First-principles data

Pb$_{2}$Pd in No. 140, (100) facet, 10.3 Å film by r2SCAN meta-GGA → work function Φ 3.95 eV
MnScGe in No. 157, neutral carbon interstitial defect, 27-atom cell, from the pure elements by r2SCAN meta-GGA → formation energy E$_{f}$ 0.45 eV
MoTlOI4 in P1 by HSE06 hybrid DFT (remark: not the ground state) → computed largest spacing between adjacent energy levels near the Fermi level 0.875 eV, computed E$_{gap}$ (HOMO-LUMO) 0.875 eV, maximum local spin moment 0.496 μ_B
Mo3SSe6TeV in Pm, monoclinic by r2SCAN meta-GGA (remark: doubtful: it includes the strain energy of another functional's geometry) → heat of formation -0.71 eV/atom
LuGe$_{2}$TaO$_{8}$ in No. 82, neutral vacancy on the germanium sublattice (site 2 of 2), 24-atom cell by LAK → total spin magnetic moment of the cell 4 μ_B, maximum local spin moment 0.714 μ_B
Hf$_{3}$Sc$_{2}$YN$_{6}$ in No. 12 by HSE06 hybrid DFT (remark: doubtful: it includes the strain energy of another functional's geometry) → heat of formation -1.93 eV/atom
Ga$_{6}$AuLa in No. 123 by r2SCAN meta-GGA → computed band gap 0.00 eV
Zn$_{3}$Rh$_{4}$Sb in No. 139, (100) facet, 4.3 Å film by r2SCAN meta-GGA → mean NN distance 2.583 Å, separation of the film's two opposite outermost atomic planes 2.738 Å, min. internuclear distance 2.563 Å
AlGaGe, (110) thin film, about 11 Å thick (on the ordered crystal's own axes), with Cd for the outermost Al by WC → density of states within about 0.2 eV of the Fermi energy 0.366 states/eV per atom
Sc8P2TeSeS4 in C2/m by r2SCAN meta-GGA → ρ 4.032 g/cm3, mean NN distance 2.640 Å, cell length a 13.14 Å, b lattice parameter 7.591 Å, lattice parameter c 7.623 Å, conventional-cell β 125.0 degrees
PtMnBaO$_{6}$ in No. 149, neutral vacancy on the oxygen sublattice, 27-atom cell by r2SCAN meta-GGA → computed largest spacing between adjacent energy levels near the Fermi level 0.594 eV, computed E$_{gap}$ (HOMO-LUMO) 0.000 eV
NiSn$_{2}$F$_{6}$ in No. 147, (10$\bar{1}$0) facet, 15.2 Å film by PBEsol+U → magnetic moment per atom 0.22 μB per atom
InAlCo$_{12}$Fe$_{10}$ in No. 12 by PET-OMat-S (machine-learned potential) → compression modulus 179 GPa
ScY$_{5}$N$_{6}$ in No. 12, (010) facet, 5.1 Å film by r2SCAN meta-GGA → γ$_{surf}$ 2.69 J m⁻²
Hf2Pt9Sb in P4/mmm, neutral Pt vacancy (site 2 of 4), 24-atom cell, from the pure elements by HSE06 hybrid DFT (remark: doubtful: it includes the strain energy of another functional's geometry) → formation energy E$_{f}$ 2.35 eV
Y$_{4}$N$_{2}$S$_{2}$Se in No. 12, (010) facet, 5.7 Å film by HSE06 hybrid DFT → mean NN distance 2.353 Å, separation of the film's two opposite outermost atomic planes 4.281 Å, min. internuclear distance 2.074 Å
ZnGa4GeN6 in Cm, neutral Ga vacancy (site 2 of 2), 36-atom cell by r2SCAN+rVV10 → total spin magnetic moment of the cell 3 μ_B, maximum local spin moment 0.655 μ_B
MnFe2Ni in I4/mmm, (100) surface, 5.2 Å film by PBEsol+DMFT → largest screened d-shell local moment in the paramagnetic phase 3.606 μ_B, maximum instantaneous local moment of a d shell 3.744 μ_B
Al$_{6}$Cu$_{3}$Sr$_{2}$ in No. 189, (10$\bar{1}$0) facet, 13.4 Å film by HSEsol+SOC → computed band gap 0.00 eV
TlSe-type GaInSe$_{2}$, (100) facet, 8.1 Å film by r2SCAN meta-GGA → computed band gap 0.00 eV
ferroelectric TaLiO$_{3}$ in No. 161, hafnium atom occupying a lithium lattice site, 1 in 8 by DFT (PBEsol) → cell length a 5.193 Å, lattice parameter c 13.88 Å, ⟨d⟩ from the doped site to its 6 NNs 2.130 Å, relative change in volume per atom 2.900 %
CuBaAs in No. 109, (110) facet, 4.7 Å film by DFT (PBEsol) (remark: doubtful: the gap is so narrow that the bands may be crossed or inverted) → computed minimum direct band gap 0.238 eV
HgGeSe in P3m1, Ga substituting for Hg, 25% Ga by HSE06 hybrid DFT → density of states within about 0.4 eV of the Fermi energy 0.243 states/eV per atom
GaMn$_{2}$Cr in No. 225, neutral manganese-on-chromium antisite defect, 32-atom cell, from the pure elements by SevenNet-0 (machine-learned potential) → formation energy E$_{f}$ 0.48 eV
güggenite (Cu$_{2}$MgO$_{3}$) by r2SCAN+rVV10 → density of states within about 0.4 eV of the Fermi energy 0.345 states/eV per atom
Ru$_{2}$Ta in No. 141, (001) facet, 18.0 Å film by HSE06 hybrid DFT → computed band gap 0.00 eV
NiCr$_{4}$InSe$_{8}$ in No. 119 by WC (remark: doubtful) → density of states within about 0.4 eV of the Fermi energy 0.400 states/eV per atom, spin polarisation of the electronic states near the Fermi level 75.89 %, maximum local spin moment 2.922 μ_B
Zn$_{6}$AuPd$_{2}$ in No. 189, neutral vacancy on the palladium sublattice, 27-atom cell by r2SCAN meta-GGA → average outward movement of the atoms coordinating the defect site -0.075 Å, maximum displacement of a host atom from its unrelaxed position 0.225 Å
Cu$_{2}$GeTe$_{3}$ in No. 43, neutral vacancy on the copper sublattice (site 2 of 3), 24-atom cell, from the pure elements by r2SCAN meta-GGA → formation energy E$_{f}$ 0.40 eV
Hf6HgBiPb in P-6 by PET-OMAD-S (machine-learned potential) → compression modulus 112 GPa
SrPSe$_{3}$ in No. 14, tellurium atom occupying a selenium lattice site (site 2 of 3), 1 in 24 by HSE06 hybrid DFT → cell length a 7.109 Å, b lattice parameter 7.879 Å, lattice parameter c 12.02 Å, d$_{avg}$ (doped site to nearest atom) 2.430 Å, relative change in volume per atom 0.885 %
Sb2As2Te3 in Pm by optB88-vdW (remark: doubtful: it includes the strain energy of another functional's geometry) → heat of formation -0.02 eV/atom